Simulation summary

Within r2SCAN molecular dynamics, the B recoil in boron nitride (#216) (184-atom simulation box at 0 K, one trajectory at recoil energy 35.7 eV, 4 bonded N neighbours, knock-on along [-1 -0.72 0.65] at 11° to the direction towards one of them, N atom 1.5 Å forward along the recoil axis and 0.3 Å off it) is found to have a kinetic energy of the primary knock-on atom at 2.23 fs of 26.49 eV, a kinetic energy of the primary knock-on atom at 3.15 fs of 14.53 eV, a kinetic energy of the primary knock-on atom at 4.73 fs of 3.58 eV, a kinetic energy of the primary knock-on atom at 6.76 fs of 4.59 eV, a kinetic energy of the primary knock-on atom at 10.13 fs of 3.95 eV and a kinetic energy of the primary knock-on atom at 15.3 fs of 0.21 eV.